Computed values

AlGa5N2Sb4 (C2, no. 5) by r2SCAN → formation enthalpy -0.2 eV atom⁻¹